Relaxed structures from a DFT study of these cases:
- an N dangling bond (backed by three Ga) with added F near the interface of SiO2 on the polar faces of GaN
- an N dangling bond (backed by three Ga) near the interface of SiO2 on the polar faces of GaN

They can include metastable forms and reference structures, such as a clean host or a free molecule. Learned potentials proposed many of the starting structures, and made any amorphous part.

A periodic cell (FGa79H5N75O73Si33, charge +1, net moment 1 μB), relaxed in r2SCAN:
266
Lattice="11.4786 0 0 -0.4415 11.4701 0 0.483 -0.349 25.1699" pbc="T T T"
N 2.345 8.87 0.411
N 8.515 7.227 0.537
N 4.624 11.151 0.575
N 9.436 4.215 0.706
N 0.175 6.502 0.722
N 5.444 8.05 0.685
N 6.327 4.983 0.83
N 3.279 5.76 0.755
N 10.744 9.588 0.83
N 7.75 10.387 0.83
N 1.919 0.478 0.85
N 10.337 1.208 0.891
N 4.165 2.76 0.925
N 1.054 3.486 0.856
N 7.203 2.019 1
Ga 4.1 9.389 1.22
Ga 3.752 0.922 1.341
Ga 1.924 7.094 1.284
Ga 10.313 7.761 1.274
Ga 7.241 8.582 1.339
Ga 1.065 10.105 1.329
Ga 6.78 0.131 1.362
Ga 11.182 4.767 1.386
Ga 8.109 5.479 1.354
Ga 5.03 6.279 1.443
Ga 0.59 1.721 1.503
Ga 9.054 2.478 1.46
Ga 2.798 4.013 1.46
Ga 9.483 10.912 1.498
Ga 5.866 3.301 1.601
N 4.122 9.355 3.213
N 6.783 0.167 3.32
N 3.708 0.931 3.317
N 11.182 4.75 3.333
N 8.104 5.527 3.306
N 1.934 7.076 3.258
N 10.288 7.801 3.253
N 7.221 8.568 3.284
N 1.055 10.095 3.282
N 0.608 1.702 3.418
N 8.982 2.468 3.397
N 2.798 4.003 3.38
N 5.017 6.299 3.356
N 9.447 10.872 3.416
N 5.882 3.247 3.487
Ga 0.155 6.55 3.928
Ga 2.381 8.845 3.947
Ga 1.942 0.403 3.972
Ga 10.318 1.191 4.043
Ga 7.216 1.939 4.027
Ga 4.101 2.706 4.04
Ga 1.028 3.494 4.016
Ga 9.418 4.266 4.003
Ga 6.351 5.047 4.035
Ga 3.241 5.798 3.977
Ga 8.545 7.303 3.968
Ga 5.445 8.097 3.952
Ga 10.774 9.569 3.961
Ga 7.663 10.353 3.978
Ga 4.572 11.119 3.96
N 1.921 0.401 5.92
N 1.023 3.48 5.939
N 9.4 4.264 5.938
N 3.253 5.782 5.912
N 0.154 6.541 5.889
N 8.532 7.302 5.918
N 5.452 8.077 5.909
N 2.377 8.849 5.9
N 10.773 9.578 5.907
N 7.658 10.348 5.926
N 4.571 11.115 5.918
N 10.311 1.183 5.979
N 7.199 1.938 5.953
N 4.099 2.713 5.973
N 6.332 5.03 5.962
Ga 1.931 7.06 6.526
Ga 6.778 0.15 6.584
Ga 3.674 0.909 6.574
Ga 0.621 1.69 6.586
Ga 8.965 2.469 6.562
Ga 5.883 3.237 6.58
Ga 2.772 4.014 6.582
Ga 11.177 4.75 6.558
Ga 8.085 5.533 6.622
Ga 5.006 6.299 6.599
Ga 10.3 7.812 6.557
Ga 7.213 8.573 6.591
Ga 4.137 9.337 6.588
Ga 1.041 10.101 6.59
Ga 9.438 10.838 6.561
N 1.949 7.057 8.447
N 6.783 0.149 8.533
N 3.662 0.911 8.517
N 0.628 1.679 8.537
N 8.941 2.463 8.482
N 5.865 3.239 8.518
N 2.737 4.022 8.514
N 11.163 4.726 8.493
N 10.285 7.808 8.501
N 7.218 8.569 8.548
N 9.454 10.822 8.504
N 8.056 5.519 8.576
N 5.009 6.287 8.552
N 4.148 9.328 8.552
N 1.037 10.103 8.561
Ga 10.289 1.183 9.037
Ga 0.18 6.532 9.025
Ga 4.069 2.738 9.081
Ga 4.564 11.142 9.143
Ga 1.928 0.406 9.247
Ga 7.183 1.957 9.152
Ga 0.997 3.47 9.211
Ga 9.395 4.228 9.155
Ga 3.234 5.784 9.198
Ga 8.535 7.296 9.216
Ga 5.479 8.04 9.225
Ga 2.358 8.806 9.157
Ga 10.765 9.553 9.221
Ga 7.694 10.353 9.185
Ga 6.283 4.995 9.257
N 10.249 1.19 10.912
N 0.239 6.527 10.888
N 4 2.764 10.959
N 7.137 1.96 11.096
N 9.373 4.208 11.089
N 3.242 5.771 11.115
N 2.393 8.802 11.101
N 7.754 10.373 11.128
N 4.547 11.157 11.115
N 0.916 3.437 11.229
N 8.526 7.273 11.186
N 5.498 8.056 11.24
N 10.8 9.491 11.246
N 1.942 0.411 11.301
N 6.229 4.959 11.261
Ga 4.146 9.35 11.503
Ga 11.12 4.85 11.632
Ga 6.812 0.163 11.714
Ga 0.449 1.579 11.721
Ga 8.934 2.418 11.689
Ga 5.73 3.123 11.738
Ga 10.363 7.601 11.692
Ga 9.55 10.909 11.697
Ga 3.763 1.052 11.763
Ga 2.736 4.006 11.809
Ga 8.029 5.454 11.779
Ga 1.911 7.003 11.805
Ga 7.286 8.618 11.893
Ga 1.102 10.033 11.913
Ga 4.929 6.269 11.974
O 10.631 6.047 13.079
O 10.948 0.304 13.207
O 4.868 2.015 13.21
H 2.76 3.937 13.332
H 1.696 6.91 13.309
O 8.918 1.96 13.443
O 6.186 11.275 13.444
O 8.173 5.308 13.567
O 7.418 8.917 13.686
O 1.425 9.703 13.651
O 4.818 6.348 13.799
Si 9.806 0.902 14.271
Si 9.596 5.568 14.256
Si 7.061 10.328 14.405
Si 4.935 2.389 14.816
O 8.475 11.101 14.769
O 6.038 3.596 14.875
O 3.176 8.053 14.903
Si 2.359 9.448 14.92
O 3.503 10.617 14.916
O 10.117 4.219 14.952
Si 3.937 6.643 15.122
O 3.489 2.879 15.344
O 2.816 5.461 15.312
O 9.609 6.796 15.309
O 10.564 1.653 15.484
O 5.403 1.154 15.737
O 0.961 3.484 15.659
O 6.065 10.189 15.692
Si 10.875 3.184 15.931
Si 2.47 4.002 15.917
Si 4.701 11.032 15.937
O 7.35 5.783 16.044
Si 6.754 4.26 16.172
O 1.484 9.498 16.265
O 4.776 6.746 16.548
Si 8.484 6.894 16.453
O 7.88 3.238 16.705
O 8.094 8.459 16.655
O 10.416 9.768 16.797
O 5.596 4.392 17.308
Si 0.409 9.473 17.437
O 4.177 10.732 17.439
O 10.334 3.337 17.47
O 2.573 4.102 17.508
Si 8.942 9.592 17.458
O 8.044 10.926 17.651
Si 5.25 5.887 17.861
O 9.085 6.44 17.888
Si 8.806 3.159 18.042
O 0.455 8.039 18.211
O 0.803 10.644 18.493
O 6.574 6.374 18.71
O 8.568 1.767 18.811
Si 4.808 -0.182 18.94
Si 7.939 0.288 18.947
Si 2.713 4.845 18.913
O 4.037 5.782 18.924
O 9.302 9.143 18.984
O 6.341 0.307 19.072
O 3.887 1.147 19.144
O 8.334 4.309 19.093
Si 8.11 5.916 19.074
O 1.437 5.776 19.251
Si 0.939 7.281 19.557
O 2.858 3.614 19.941
Si 1.061 -0.197 19.968
O 1.418 1.381 19.968
O 3.968 10.088 19.984
Si 2.905 2.019 20.097
O 2.181 8.103 20.192
Si 9.316 10.054 20.328
O 8.029 11.021 20.301
O 8.572 6.543 20.49
O 10.59 11.034 20.465
O 11.189 7.163 20.624
Si 2.795 9.422 20.894
O 1.626 10.545 21.015
Si 9.733 7.348 21.281
O 9.353 8.915 21.464
O 3.469 1.85 21.597
O 5.398 0.012 22.264
O 3.214 8.977 22.423
Si 4.583 1.344 22.587
O 9.716 6.778 22.829
O 5.819 2.37 22.893
O 5.696 8.941 23.382
O 11.167 4.594 23.541
O 1.183 7.612 23.482
O 9.868 2.268 23.581
O 8.513 4.524 23.62
O 2.419 4.965 23.594
O 7.801 -0.302 23.741
O 1.141 1.197 23.741
O 5.019 4.299 23.701
O 7.015 6.507 23.7
O 4.389 6.795 23.745
Si 2.294 8.717 23.753
O 9.932 10.634 23.811
Ga 5.615 10.693 23.759
O 3.735 0.938 23.939
Ga 0.864 5.88 23.938
O 8.282 8.598 23.862
O 1.595 10.187 23.878
Si 8.611 7.032 23.969
Ga 10.868 0.885 24.082
Si 9.897 3.786 24.052
Ga 6.78 4.453 24.067
Si 3.85 5.316 24.149
Si 5.768 7.564 24.098
Si 8.466 10.15 24.224
Si 2.301 0.257 24.269
F 7.451 2.002 24.762
H 1.542 3.09 25.002
H 11.173 9.358 24.984
H 4.717 2.475 25.081

A periodic cell (FGa79H5N75O73Si33, charge +3, net moment 1 μB), relaxed in r2SCAN:
266
Lattice="11.4786 0 0 -0.4415 11.4701 0 0.483 -0.349 25.1699" pbc="T T T"
N 2.383 8.887 0.398
N 8.561 7.248 0.535
N 4.664 11.18 0.565
N 9.481 4.242 0.709
N 0.218 6.521 0.73
N 5.485 8.076 0.678
N 1.964 0.508 0.84
N 6.371 5.015 0.833
N 3.321 5.783 0.757
N 10.788 9.615 0.824
N 7.792 10.416 0.826
N 10.379 1.231 0.883
N 4.206 2.79 0.926
N 1.096 3.513 0.858
N 7.237 2.047 0.98
Ga 4.14 9.416 1.197
Ga 6.821 0.161 1.345
Ga 3.796 0.952 1.327
Ga 1.968 7.118 1.274
Ga 10.358 7.787 1.262
Ga 7.285 8.608 1.321
Ga 1.11 10.133 1.311
Ga 9.093 2.502 1.44
Ga 11.224 4.79 1.389
Ga 8.154 5.504 1.35
Ga 5.072 6.307 1.436
Ga 0.63 1.748 1.489
Ga 2.84 4.04 1.46
Ga 9.526 10.939 1.487
Ga 5.91 3.331 1.591
N 4.169 9.387 3.203
N 6.832 0.201 3.311
N 3.754 0.965 3.311
N 11.227 4.781 3.343
N 8.153 5.557 3.308
N 1.98 7.108 3.257
N 10.336 7.833 3.252
N 7.271 8.599 3.275
N 1.102 10.128 3.275
N 0.652 1.736 3.413
N 9.028 2.499 3.387
N 2.843 4.037 3.387
N 5.063 6.33 3.356
N 9.494 10.905 3.411
N 5.933 3.279 3.483
Ga 1.987 0.439 3.948
Ga 0.203 6.584 3.914
Ga 5.495 8.131 3.928
Ga 2.429 8.878 3.926
Ga 10.819 9.602 3.942
Ga 4.622 11.154 3.933
Ga 10.363 1.224 4.027
Ga 7.266 1.972 4.013
Ga 4.153 2.74 4.02
Ga 1.073 3.525 4.007
Ga 9.461 4.293 3.994
Ga 6.4 5.079 4.021
Ga 3.288 5.835 3.965
Ga 8.592 7.334 3.954
Ga 7.712 10.385 3.958
N 1.968 0.445 5.911
N 7.258 1.978 5.95
N 1.071 3.518 5.947
N 9.449 4.294 5.944
N 3.304 5.829 5.915
N 0.206 6.581 5.895
N 8.582 7.333 5.917
N 5.509 8.114 5.897
N 2.428 8.885 5.898
N 10.818 9.617 5.902
N 7.712 10.383 5.917
N 4.627 11.156 5.901
N 10.362 1.221 5.978
N 4.159 2.753 5.964
N 6.386 5.066 5.96
Ga 3.728 0.95 6.534
Ga 2.831 4.051 6.542
Ga 11.221 4.792 6.537
Ga 1.979 7.1 6.514
Ga 10.346 7.85 6.534
Ga 4.199 9.378 6.543
Ga 1.086 10.143 6.546
Ga 9.485 10.882 6.547
Ga 6.837 0.189 6.556
Ga 0.664 1.726 6.571
Ga 9.02 2.5 6.564
Ga 5.943 3.274 6.563
Ga 8.137 5.565 6.613
Ga 5.066 6.339 6.569
Ga 7.269 8.611 6.57
N 6.849 0.192 8.512
N 3.718 0.959 8.488
N 9.005 2.49 8.503
N 5.93 3.279 8.518
N 2.808 4.069 8.488
N 11.207 4.782 8.495
N 5.073 6.33 8.544
N 1.997 7.106 8.48
N 10.332 7.849 8.495
N 7.276 8.606 8.541
N 4.22 9.376 8.519
N 1.084 10.151 8.535
N 9.504 10.871 8.507
N 0.678 1.73 8.556
N 8.113 5.549 8.588
Ga 4.134 2.777 9.046
Ga 0.203 6.579 9
Ga 10.339 1.212 9.067
Ga 7.24 1.986 9.147
Ga 1.064 3.547 9.144
Ga 3.315 5.812 9.13
Ga 2.438 8.9 9.074
Ga 4.632 11.194 9.09
Ga 1.995 0.442 9.182
Ga 9.446 4.253 9.162
Ga 6.34 5.035 9.246
Ga 8.583 7.331 9.2
Ga 5.538 8.089 9.197
Ga 10.808 9.598 9.188
Ga 7.741 10.392 9.174
N 4.054 2.818 10.931
N 0.272 6.583 10.923
N 10.347 1.214 10.986
N 4.602 11.229 11.041
N 7.191 1.987 11.105
N 9.433 4.221 11.114
N 3.301 5.829 11.117
N 2.482 8.915 11.07
N 7.794 10.405 11.12
N 1.007 3.548 11.17
N 8.583 7.295 11.183
N 5.548 8.102 11.226
N 10.847 9.519 11.195
N 2.005 0.443 11.317
N 6.257 5.015 11.295
Ga 1.997 7.125 11.378
Ga 0.593 1.715 11.503
Ga 4.263 9.45 11.51
Ga 6.856 0.19 11.737
Ga 3.83 1.093 11.716
Ga 8.987 2.424 11.739
Ga 5.787 3.155 11.713
Ga 11.162 4.88 11.662
Ga 10.386 7.676 11.699
Ga 9.573 10.905 11.736
Ga 2.811 4.042 11.786
Ga 8.082 5.481 11.776
Ga 7.342 8.65 11.879
Ga 1.102 10.074 11.872
Ga 4.982 6.362 11.967
O 10.727 6.032 13.143
O 4.891 1.968 13.167
H 2.869 3.992 13.306
O 5.996 10.954 13.341
O 10.692 -0.088 13.384
O 8.8 1.782 13.425
O 1.372 9.318 13.538
O 8.224 5.297 13.558
O 7.469 8.808 13.691
O 4.513 6.684 13.775
Si 9.632 0.722 14.329
Si 9.64 5.515 14.276
Si 6.923 10.159 14.411
Si 4.901 2.275 14.782
O 5.96 3.518 14.895
O 10.123 4.122 14.921
Si 2.109 9.433 14.934
O 3.404 10.37 14.852
O 8.152 11.093 14.934
Si 3.844 6.48 15.205
O 3.434 2.708 15.314
O 2.778 5.266 15.274
O 9.602 6.699 15.376
O 2.672 7.811 15.396
O 10.445 1.53 15.476
O 5.338 0.971 15.618
O 5.869 9.933 15.641
O 0.91 3.296 15.674
Si 10.8 3.045 15.922
Si 2.414 3.802 15.929
Si 4.586 10.874 15.901
O 7.288 5.682 16.038
Si 6.705 4.159 16.196
H 2.11 7.571 16.157
O 1.203 9.698 16.197
Si 8.423 6.79 16.472
O 4.689 6.614 16.583
O 7.827 3.128 16.695
O 7.965 8.336 16.657
O 10.193 9.768 16.774
O 5.541 4.28 17.329
Si 0.175 9.533 17.436
O 4.016 10.676 17.393
O 10.27 3.225 17.459
O 2.554 3.998 17.498
Si 8.734 9.525 17.459
O 7.756 10.793 17.656
Si 5.193 5.75 17.926
O 9.013 6.347 17.911
Si 8.745 3.041 18.045
O 0.419 8.043 18.07
O 0.568 10.656 18.517
O 6.512 6.257 18.743
O 8.485 1.643 18.788
Si 4.621 -0.172 18.89
Si 7.743 0.216 18.947
Si 2.597 4.771 18.905
O 6.145 0.346 19.035
O 3.658 1.135 19.026
O 3.956 5.664 18.951
O 9.184 9.113 18.97
O 8.274 4.197 19.088
O 1.34 5.771 19.087
Si 8.058 5.803 19.104
Si 0.855 7.272 19.455
O 3.796 10.119 19.947
Si 0.87 -0.243 20.032
O 2.632 3.567 19.961
O 1.272 1.319 20.078
Si 2.758 1.968 20.1
O 2.114 8.058 20.091
Si 9.14 10.009 20.332
O 7.814 10.925 20.291
O 8.528 6.431 20.509
O 11.1 7.185 20.509
O 10.387 11.02 20.502
Si 2.671 9.375 20.858
O 1.43 10.415 21.012
Si 9.672 7.307 21.255
O 9.21 8.85 21.437
O 3.478 1.781 21.52
O 5.402 0 22.249
O 3.171 8.92 22.349
Si 4.602 1.347 22.54
O 5.841 2.387 22.779
O 9.738 6.781 22.81
O 5.692 8.961 23.376
O 11.208 4.61 23.536
O 1.172 7.639 23.504
O 9.892 2.287 23.594
O 8.555 4.558 23.634
O 2.458 4.984 23.595
O 7.84 -0.29 23.723
O 1.173 1.213 23.728
O 5.057 4.292 23.72
O 7.047 6.525 23.693
O 4.43 6.802 23.738
Si 2.313 8.725 23.735
Ga 5.653 10.717 23.744
O 9.971 10.644 23.798
O 3.767 1.008 23.919
Ga 0.902 5.894 23.945
O 8.309 8.608 23.877
O 1.68 10.221 23.859
Si 8.647 7.039 23.966
Ga 10.901 0.9 24.07
Si 9.938 3.808 24.054
Ga 6.818 4.489 24.068
Si 3.893 5.325 24.149
Si 5.8 7.585 24.089
Si 8.504 10.165 24.217
Si 2.349 0.295 24.258
F 7.454 2.025 24.744
H 1.586 3.126 25.003
H 11.21 9.381 24.977
H 4.749 2.511 25.081

A periodic cell (FGa79H5N75O73Si33, charge +4), relaxed in r2SCAN:
266
Lattice="11.4786 0 0 -0.4415 11.4701 0 0.483 -0.349 25.1699" pbc="T T T"
N 2.326 8.859 0.424
N 8.485 7.197 0.525
N 4.614 11.138 0.582
N 9.407 4.181 0.692
N 3.26 5.74 0.716
N 0.149 6.491 0.713
N 5.431 8.036 0.674
N 6.274 4.912 0.762
N 10.725 9.566 0.84
N 7.745 10.363 0.845
N 1.907 0.462 0.853
N 10.324 1.195 0.897
N 4.135 2.734 0.936
N 1.03 3.474 0.851
N 7.205 1.988 1.034
Ga 4.088 9.368 1.203
Ga 3.733 0.895 1.341
Ga 8.058 5.44 1.291
Ga 1.9 7.08 1.263
Ga 10.278 7.739 1.255
Ga 7.226 8.554 1.319
Ga 1.045 10.09 1.321
Ga 6.775 0.1 1.36
Ga 2.776 4.002 1.434
Ga 11.151 4.754 1.356
Ga 5.02 6.247 1.386
Ga 0.581 1.708 1.49
Ga 9.053 2.461 1.482
Ga 9.474 10.897 1.494
Ga 5.844 3.264 1.6
N 4.111 9.337 3.214
N 6.772 0.147 3.329
N 3.695 0.91 3.327
N 11.164 4.735 3.325
N 8.078 5.502 3.277
N 5.005 6.275 3.325
N 1.921 7.057 3.252
N 10.271 7.782 3.253
N 7.208 8.549 3.281
N 1.041 10.078 3.288
N 0.598 1.688 3.421
N 8.976 2.451 3.421
N 2.784 3.989 3.37
N 9.437 10.857 3.423
N 5.869 3.222 3.492
Ga 0.142 6.534 3.906
Ga 8.527 7.276 3.944
Ga 5.432 8.072 3.928
Ga 2.371 8.828 3.932
Ga 1.93 0.384 3.964
Ga 10.313 1.171 4.042
Ga 7.206 1.916 4.025
Ga 4.084 2.687 4.027
Ga 1.015 3.483 3.998
Ga 9.401 4.258 3.986
Ga 6.335 5.028 4.013
Ga 3.233 5.782 3.954
Ga 10.761 9.547 3.95
Ga 7.654 10.33 3.968
Ga 4.563 11.097 3.954
N 1.91 0.39 5.925
N 1.014 3.471 5.941
N 9.39 4.255 5.938
N 3.244 5.771 5.911
N 0.145 6.529 5.889
N 8.521 7.285 5.911
N 5.44 8.06 5.905
N 2.366 8.837 5.902
N 10.763 9.565 5.91
N 7.648 10.333 5.927
N 4.561 11.102 5.923
N 10.304 1.17 5.987
N 7.189 1.925 5.959
N 4.087 2.701 5.975
N 6.32 5.017 5.956
Ga 11.167 4.743 6.546
Ga 1.919 7.052 6.511
Ga 10.284 7.801 6.544
Ga 6.768 0.136 6.58
Ga 3.664 0.897 6.569
Ga 0.611 1.68 6.582
Ga 8.954 2.46 6.555
Ga 5.872 3.226 6.569
Ga 2.764 4.004 6.572
Ga 8.07 5.523 6.613
Ga 4.996 6.289 6.587
Ga 7.201 8.56 6.579
Ga 4.127 9.326 6.578
Ga 1.028 10.092 6.585
Ga 9.425 10.827 6.558
N 6.779 0.136 8.535
N 3.656 0.901 8.521
N 0.623 1.672 8.54
N 8.935 2.455 8.482
N 5.858 3.226 8.516
N 2.73 4.012 8.525
N 11.161 4.717 8.501
N 1.945 7.049 8.455
N 10.28 7.798 8.502
N 7.213 8.557 8.545
N 9.449 10.811 8.506
N 8.049 5.509 8.574
N 5.001 6.273 8.559
N 4.144 9.318 8.554
N 1.031 10.096 8.566
Ga 10.286 1.17 9.038
Ga 0.172 6.524 9.013
Ga 4.072 2.718 9.078
Ga 4.562 11.131 9.146
Ga 7.181 1.942 9.15
Ga 0.99 3.451 9.216
Ga 9.389 4.216 9.153
Ga 3.23 5.772 9.179
Ga 8.529 7.285 9.215
Ga 5.478 8.033 9.226
Ga 2.357 8.808 9.152
Ga 10.761 9.545 9.226
Ga 7.691 10.339 9.187
Ga 1.924 0.399 9.257
Ga 6.282 4.976 9.257
N 10.243 1.188 10.911
N 0.243 6.528 10.888
N 3.996 2.76 10.964
N 7.136 1.953 11.094
N 9.378 4.203 11.088
N 3.241 5.763 11.134
N 2.396 8.805 11.109
N 7.753 10.362 11.133
N 4.545 11.156 11.117
N 8.526 7.267 11.183
N 5.497 8.051 11.236
N 1.939 0.413 11.306
N 0.91 3.43 11.255
N 6.231 4.946 11.259
N 10.797 9.487 11.254
Ga 4.154 9.355 11.528
Ga 6.807 0.162 11.729
Ga 8.928 2.414 11.698
Ga 11.114 4.85 11.651
Ga 10.353 7.606 11.713
Ga 9.54 10.911 11.711
Ga 3.761 1.044 11.781
Ga 0.431 1.559 11.764
Ga 5.733 3.114 11.762
Ga 2.735 3.989 11.786
Ga 8.026 5.454 11.786
Ga 1.911 7.024 11.754
Ga 7.28 8.612 11.907
Ga 1.091 10.048 11.93
Ga 4.955 6.275 11.974
O 10.65 6.072 13.075
O 10.966 0.331 13.201
O 4.89 2.012 13.206
H 2.772 3.961 13.33
H 1.722 6.915 13.297
O 8.905 1.941 13.44
O 6.18 11.214 13.441
O 8.203 5.294 13.561
O 7.407 8.887 13.696
O 1.431 9.727 13.66
O 4.843 6.365 13.785
Si 9.809 0.904 14.282
Si 9.618 5.573 14.268
Si 7.072 10.302 14.432
O 8.496 11.076 14.733
Si 4.962 2.39 14.825
O 3.115 8.017 14.828
O 6.052 3.608 14.867
O 10.172 4.218 14.915
Si 2.359 9.456 14.938
O 3.542 10.578 14.936
Si 3.928 6.637 15.092
O 2.807 5.429 15.184
O 3.5 2.876 15.318
O 9.627 6.809 15.299
O 10.554 1.658 15.49
O 5.419 1.146 15.73
O 0.98 3.446 15.663
O 6.087 10.19 15.72
Si 10.885 3.186 15.939
Si 2.477 3.994 15.893
O 7.353 5.826 16.014
Si 4.718 11.027 15.975
Si 6.771 4.296 16.163
O 1.511 9.507 16.288
Si 8.499 6.928 16.447
O 4.732 6.746 16.521
O 8.145 8.502 16.635
O 7.904 3.282 16.689
O 10.46 9.826 16.824
O 5.603 4.427 17.288
O 10.345 3.372 17.463
O 2.612 4.23 17.457
Si 0.445 9.531 17.482
Si 8.982 9.627 17.474
O 4.191 10.749 17.474
O 8.077 10.957 17.65
Si 5.261 5.917 17.855
O 9.098 6.462 17.873
Si 8.814 3.195 18.043
O 0.483 8.105 18.261
O 0.864 10.716 18.516
O 6.59 6.422 18.671
O 8.584 1.802 18.803
Si 2.728 4.905 18.905
O 4.058 5.835 18.926
Si 4.847 -0.165 18.981
Si 7.977 0.316 18.954
O 9.329 9.168 18.996
O 6.378 0.322 19.078
O 8.329 4.345 19.084
Si 8.12 5.954 19.065
O 3.922 1.156 19.194
O 1.451 5.818 19.256
Si 0.958 7.319 19.594
O 2.877 3.642 19.881
Si 1.11 -0.157 20.01
O 4.024 10.113 20.044
O 1.491 1.415 20.09
Si 2.976 2.065 20.144
O 2.214 8.121 20.235
Si 9.353 10.079 20.343
O 8.076 11.06 20.308
O 8.578 6.586 20.474
O 10.636 11.051 20.483
O 11.206 7.181 20.654
Si 2.827 9.443 20.927
O 1.669 10.569 21.051
Si 9.738 7.369 21.287
O 9.375 8.94 21.48
O 3.659 2.04 21.615
O 5.543 0.2 22.301
O 3.234 9.025 22.468
Si 4.655 1.474 22.691
O 9.696 6.765 22.826
O 5.739 2.51 23.342
O 5.006 4.552 23.442
O 5.697 8.963 23.377
O 9.875 2.248 23.531
O 11.123 4.59 23.54
O 1.178 7.61 23.471
O 8.455 4.472 23.611
O 2.364 4.981 23.574
O 6.989 6.517 23.673
O 7.815 -0.304 23.776
O 1.138 1.202 23.756
O 4.326 6.879 23.76
Si 2.281 8.716 23.76
O 9.945 10.616 23.839
Ga 5.626 10.707 23.76
O 3.723 0.879 23.911
Ga 0.805 5.891 23.908
Si 8.567 7.011 23.944
O 8.28 8.591 23.87
O 1.544 10.165 23.904
Si 9.859 3.761 24.021
Ga 6.715 4.193 23.986
Ga 10.863 0.875 24.064
Si 3.785 5.382 24.105
Si 5.77 7.569 24.071
Si 8.474 10.132 24.232
Si 2.284 0.235 24.262
F 7.608 1.958 24.788
H 1.515 3.071 24.995
H 11.157 9.345 24.993
H 4.725 2.419 25.091
